Calculated properties

- RbNa2P (Pmmn): PET-OMat-S (machine-learned potential) shear modulus (Hill average) 8.47 GPa, Young's modulus (Hill average) 21.32 GPa, Poisson's ratio (Hill average) 0.258, longitudinal speed of sound in a polycrystal 3.447 km/s, transverse speed of sound in a polycrystal 1.968 km/s, elastic Debye temperature 207.7 K
- Cr1 Mg3 N4 (C2/m, #12): MACE-MPA-0 (machine-learned potential) shear modulus (Hill average) 50.43 GPa, Young's modulus (Hill average) 131.2 GPa, Poisson's ratio (Hill average) 0.301, longitudinal speed of sound in a polycrystal 7.494 km/s, transverse speed of sound in a polycrystal 3.999 km/s, elastic Debye temperature 582.4 K
- Ga1 Hg2 Li1 Te4 (I-4, #82): MACE-MPA-0 (machine-learned potential) shear modulus (Hill average) 11.80 GPa, Young's modulus (Hill average) 30.75 GPa, elastic constant C11 36.00 GPa, elastic constant C12 20.97 GPa, elastic constant C13 21.05 GPa, elastic constant C33 35.30 GPa
- Ag2 As1 Cu1 Se4 (Ama2, #40): PET-MAD-S 1.6 (machine-learned potential) shear modulus (Hill average) 9.12 GPa, Young's modulus (Hill average) 25.37 GPa, highest zone-centre vibration of the computed cell 232.8 cm⁻¹, energy relative to the I-4 order 69.70 meV/atom, Poisson's ratio (Hill average) 0.392, longitudinal speed of sound in a polycrystal 2.957 km/s
- Mg1 Ni2 O3 (C2/m, #12): rigid-ion Morse (force field) shear modulus (Hill average) 110.6 GPa, Young's modulus (Hill average) 276.6 GPa, highest zone-centre vibration of the computed cell 711.5 cm⁻¹, energy relative to the Immm order -0.116 meV/atom, Poisson's ratio (Hill average) 0.250, longitudinal speed of sound in a polycrystal 7.669 km/s
- Au7 Ni3 (C2/m, #12): EAM (force field) shear modulus (Hill average) 37.07 GPa, Young's modulus (Hill average) 103.2 GPa, Poisson's ratio (Hill average) 0.392, longitudinal speed of sound in a polycrystal 3.523 km/s, transverse speed of sound in a polycrystal 1.483 km/s, elastic Debye temperature 201.0 K
- Hf2W2C3 (C2/m): MACE-MPA-0 (machine-learned potential) shear modulus (Hill average) 107.8 GPa, Young's modulus (Hill average) 278.6 GPa, Poisson's ratio (Hill average) 0.292, longitudinal speed of sound in a polycrystal 5.115 km/s, transverse speed of sound in a polycrystal 2.770 km/s, elastic Debye temperature 392.9 K
- Al1 Co4 U1 (F-43m, #216): MACE-MPA-0 (machine-learned potential) shear modulus (Hill average) 32.37 GPa, Young's modulus (Hill average) 91.29 GPa, elastic constant C11 193.6 GPa, elastic constant C12 156.4 GPa, elastic constant C44 46.93 GPa, Poisson's ratio (Hill average) 0.410
- Fe1 Ir2 Pd1 Ti2 Zn2 (P-4m2, #115): PET-OMat-S (machine-learned potential) shear modulus (Hill average) 75.20 GPa, Young's modulus (Hill average) 199.5 GPa, elastic constant C11 306.1 GPa, elastic constant C12 105.9 GPa, elastic constant C13 166.1 GPa, elastic constant C33 234.5 GPa
- ThSi2-type BaGe2: MACE-MPA-0 (machine-learned potential) shear modulus (Hill average) 17.87 GPa, Young's modulus (Hill average) 47.56 GPa, elastic constant C11 69.84 GPa, elastic constant C12 30.44 GPa, elastic constant C13 36.79 GPa, elastic constant C33 75.53 GPa
- Co7 Nb1 (Fm-3m, #225): PET-OMat-S (machine-learned potential) shear modulus (Hill average) 83.37 GPa, Young's modulus (Hill average) 215.2 GPa, elastic constant C11 230.2 GPa, elastic constant C12 141.8 GPa, elastic constant C44 127.3 GPa, Poisson's ratio (Hill average) 0.291
- Hf1 Li1 Rh1 Sn1 (F-43m, #216): DFT-LDA shear modulus (Hill average) 77.03 GPa, Young's modulus (Hill average) 197.8 GPa, elastic constant C11 217.6 GPa, elastic constant C12 119.7 GPa, elastic constant C44 104.4 GPa
- In2Ga2AsSb3 (R-3m): GGA-PBEsol shear modulus (Hill average) 22.82 GPa, Young's modulus (Hill average) 61.04 GPa, elastic constant C11 92.87 GPa, elastic constant C12 39.11 GPa, elastic constant C13 54.91 GPa, elastic constant C33 79.81 GPa
- LuAgPb (P63mc): PET-OMat-S (machine-learned potential) shear modulus (Hill average) 27.55 GPa, Young's modulus (Hill average) 72.10 GPa, elastic constant C11 104.8 GPa, elastic constant C12 62.63 GPa, elastic constant C13 40.74 GPa, elastic constant C33 80.09 GPa
- Mo3 V2 W2 (C2/m, #12): PET-OMAD-S (machine-learned potential) shear modulus (Hill average) 89.41 GPa, Young's modulus (Hill average) 239.5 GPa, Poisson's ratio (Hill average) 0.339, longitudinal speed of sound in a polycrystal 5.498 km/s, transverse speed of sound in a polycrystal 2.711 km/s, elastic Debye temperature 369.4 K
- Fe1 O6 Sb2 Sr1 (R3, #146): MACE-MPA-0 (machine-learned potential) shear modulus (Hill average) 14.55 GPa, Young's modulus (Hill average) 38.67 GPa, elastic constant C11 80.28 GPa, elastic constant C12 52.82 GPa, elastic constant C13 17.66 GPa, elastic constant C33 41.05 GPa